Calculated properties

Crystal; Symmetry; Case; Functional; Remark; WF [eV]; experimental value
PtV2Te6; -; free-standing 2D crystal; r²SCAN+D3(BJ); -; 5.07; -
Ta3Mo8; C2/m, #12; (001) facet, 11.9 Å thin film; r²SCAN+rVV10; -; 3.94; -
Heusler HfPd2Sn; Fm-3m; (110) surface, 11.5 Å film; r²SCAN+SOC; -; 4.35; -
ZrMoSi; Pnma, #62; (010) facet, 3.5 Å thin film; r²SCAN+SOC; -; 3.78; -
GaAl2PAs2; Immm; (001) surface, 5.7 Å film; LDA; -; 4.95; -
Ni2Cu2Al3; R3m, #160; (11-20) facet, 6.7 Å thin film; r²SCAN+rVV10; -; 4.39; -
Sr2MgAg; P4/mmm, #123; (110) facet, 11.1 Å thin film; mBEEF; -; 2.64; -
Pd2Al; Pnma, #62; (100) facet, 5.4 Å thin film; PBEsol; -; 4.49; -
Ca2Cu2Ga; Immm, #71; (100) facet, 4.2 Å thin film; LDA; -; 2.66; -
Ba2SrAg; Pnma, #62; (100) facet, 8.5 Å thin film; r2SCAN; -; 2.21; -
AlB2-type ScB2; -; (10-11) facet, 4.3 Å thin film; vdW-DF3-opt2; -; 3.88; ScB2 (P6/mmm): work function = 2.9 eV (Richardson constant 4.6, thermionic emission)
RhNi4; I4/m, #87; (110) facet, 11.9 Å thin film; LDA; -; 4.28; -
BaRhCu2; R-3m, #166; (11-20) facet, 4.3 Å thin film; r²SCAN+SOC; -; 3.50; -
Hf8Al; I4/mmm, #139; (001) facet, 4.3 Å thin film; r2SCAN; -; 3.75; -
Hf6ZnSn2; -; (10-10) slab, ~13 Å thick, indexed on the ordered crystal's axes, outermost Sn replaced by In; HSEsol; -; 4.05; -
Ti5As2S; Pbam, #55; (100) facet, 10.2 Å thin film; r2SCAN; -; 3.71; -
AlB2; P6/mmm, #191; (10-11) facet, 14.2 Å thin film; PBEsol; -; 4.45; -
TaPd5Al4; P4/mmm, #123; (110) facet, 6.3 Å thin film; HSE06; -; 4.71; -
TaAu5; -; (10-10) film, about 13 Å thick ({11-20} on the underlying hexagonal axes), with Pd for the outermost Au; r2SCAN; -; 4.55; -
Sr3In4Ge2; C2/m, #12; (010) facet, 6.9 Å thin film; PBEsol; -; 3.52; -
Mg2NiAg; Fm-3m, #225; (110) facet, 11.1 Å thin film; HSE06; -; 4.00; -
MnNi5Zn6; Immm, #71; (001) facet, 16.9 Å thin film; HSE06; -; 4.29; -
V4Fe5Al; P4/mmm, #123; (110) facet, 4.0 Å thin film; PBEsol; doubtful; 4.73; -
BaGa2Ge2; I4/mmm; (100) surface, 17.8 Å film; HSE12s; -; 3.73; -
FePd6Zn5; C2/m, #12; (100) facet, 19.6 Å thin film; r2SCAN; -; 4.72; -
CaYAgAl; F-43m, #216; (110) facet, 7.7 Å thin film; EV93; -; 3.07; -
Nb2Ru; I4/mmm, #139; (001) facet, 4.8 Å thin film; HSE06; -; 3.56; -
Ti2Nb2CN3; P4/mmm; (110) surface, 4.3 Å film; HSE06; -; 2.84; -
TaMoSi; Pnma; (100) surface, 10.2 Å film; r2SCAN; -; 3.51; -
TiBi2; -; (101) film, about 9 Å thick, with Pb for the outermost Bi; mBEEF; -; 4.07; -
SrRh2Bi2; P2_1/m, #11; (010) facet, 9.5 Å thin film; rev-vdW-DF2; -; 4.01; -
Zr3RuO; Cmcm, #63; (110) facet, 9.4 Å thin film; HSE06; -; 3.25; -